monoclinic Ta₁₀SiGe [C2/m, no. 12] | DFT-PBEsol (remark: doubtful: a label or description may not fit the structure that was computed) | Ta₅Ge–Ta₅Si mixing energy (Cmmm endmembers as reference): 1.039 meV atom⁻¹